DFT results

DD-r²SCAN predicts that interstitial oxygen (O_i) in wurtzite AlN (P63mc) (total magnetization (μB): 1 for q = -1, 0 for q = -2, metastable minimum for q = -2) (remark: one charge is never the lowest (negative U)) has a ΔQ (-1/-2) of 3.53 amu^½ Å and a largest single-atom relaxation between charge states -1 and -2 of 0.66 angstrom.
r2SCAN gives substitutional titanium (TiC) in cubic diamond (C) (overall spin moment 1 μB when the defect charge is +1, 0 μB when it is 0) (remark: one charge would lose its carrier to a band) a ΔQ (+1/0) of 0.66 amu^½ Å and a largest single-atom relaxation between charge states +1 and 0 of 0.07 angstrom.
r2SCAN predicts that the cadmium-magnesium pair (CdGa–MgGa) in wurtzite GaN (P63mc) (overall spin moment 2 μB when the defect charge is 0, 1 μB when it is -1) has a ΔQ (0/-1) of 0.54 amu^½ Å and a largest single-atom relaxation between charge states 0 and -1 of 0.02 angstrom.
r2SCAN predicts that Ge on Si's site next to interstitial Si in diamond cubic Si (Fd-3m) (net spin 1 μB at charge +1 and 0 μB at charge 0, in a metastable form at charge 0) (remark: one charge is never the lowest (negative U); it has rearranged away from the named sites) has a ΔQ (+1/0) of 4.48 amu^½ Å and a largest single-atom relaxation between charge states +1 and 0 of 0.78 angstrom.
DD-r²SCAN predicts that a rhenium substitutional on gallium (ReGa) in CuAu-I ordered InGaAs2 (P-4m2) (overall spin moment 1 μB when the defect charge is +1, 0 μB when it is 0) has a ΔQ (+1/0) of 1.14 amu^½ Å and a largest single-atom relaxation between charge states +1 and 0 of 0.03 angstrom.
r2SCAN gives the lutetium-lutetium pair (LuHf–LuHf) in monoclinic HfO2 (P21/c) (total magnetization (μB): 1 for q = -1, 0 for q = -2, metastable minimum for q = -1) (remark: one charge is never the lowest (negative U); the pair isn't bound at some charges) a ΔQ (-1/-2) of 0.72 amu^½ Å and a largest single-atom relaxation between charge states -1 and -2 of 0.03 angstrom.
HISS predicts that Sc on Hf's site in HfZrO4 (Pc) (net spin 1 μB at charge 0 and 0 μB at charge -1) (remark: the same atoms are lower as another defect) has a ΔQ (0/-1) of 2.90 amu^½ Å and a largest single-atom relaxation between charge states 0 and -1 of 0.17 angstrom.
DD-r²SCAN predicts that a nickel substitutional on yttrium (NiY) in bixbyite Y2O3 (Y site with O coordination number 6 and average bond distance 2.28 Å, supercell moment 2 μB for charge -1, 1 μB for charge -2, metastable atomic arrangement for charge -1) has a ΔQ (-1/-2) of 7.83 amu^½ Å and a largest single-atom relaxation between charge states -1 and -2 of 0.95 angstrom.
r2SCAN gives Os on Ti's site in tetragonal SrTiO3 (I4/mcm) (net spin 2 μB at charge +2 and 3 μB at charge +1) (remark: depends on the cell's size; may include a distortion of the host itself) a ΔQ (+2/+1) of 1.44 amu^½ Å and a largest single-atom relaxation between charge states +2 and +1 of 0.06 angstrom.
HISS predicts that a molybdenum substitutional on gallium (MoGa) in beta-Ga2O3 (at the Ga site with 6 O neighbors (average distance 2.00 Å), spin moment 1 μB in the +2 charge state and 2 μB in the +1 charge state) has a ΔQ (+2/+1) of 1.91 amu^½ Å and a largest single-atom relaxation between charge states +2 and +1 of 0.14 angstrom.
HSE06 predicts that the oxygen vacancy near the interface between Al2O3 and In-terminated InP(001) (3.3 Å into the amorphous Al2O3 from interface 2, the lower cation-terminated (001) face of InP against Al2O3, at a site bonded to 3 Al) (remark: one site in one model; a metastable level; this method missed its lab check; includes rebonding) has a ΔQ (+1/0) of 7.4 amu^½ Å.
HSE06 predicts that a titanium substitutional on lanthanum (TiLa) in hexagonal La2O3 (overall spin moment 1 μB when the defect charge is +2, 0 μB when it is +1) has a ΔQ (+2/+1) of 3.56 amu^½ Å and a largest single-atom relaxation between charge states +2 and +1 of 0.22 angstrom.
HISS gives the carbon-oxygen pair (C_i–O_i) in 4H-SiC (overall spin moment 0 μB when the defect charge is +2, 1 μB when it is +1) a ΔQ (+2/+1) of 0.74 amu^½ Å and a largest single-atom relaxation between charge states +2 and +1 of 0.08 angstrom.
HSE06 predicts that substitutional N on an O site near the amorphous HfO2/amorphous InGaZn4O7 interface (at a depth of 0.7 Å in amorphous HfO2 from interface 2, 3-fold coordinated by Hf) (remark: one site in one model; the defect moves or rebonds away from this site; not converged with the cell's size; its depth differs with its charge; this method missed its lab check; includes rebonding) has a ΔQ (+4/-1) of 29.9 amu^½ Å.
HSE06 predicts that interstitial tantalum (Ta_i) in α-Al2O3 (R-3c) (overall spin moment 1 μB when the defect charge is +2, 2 μB when it is +1) (remark: one charge is never the lowest (negative U)) has a ΔQ (+2/+1) of 0.94 amu^½ Å and a largest single-atom relaxation between charge states +2 and +1 of 0.08 angstrom.
HISS predicts that a cobalt substitutional on aluminum (CoAl) in rhombohedral LaAlO3 (overall spin moment 3 μB when the defect charge is -1, 2 μB when it is -2) has a ΔQ (-1/-2) of 2.24 amu^½ Å and a largest single-atom relaxation between charge states -1 and -2 of 0.08 angstrom.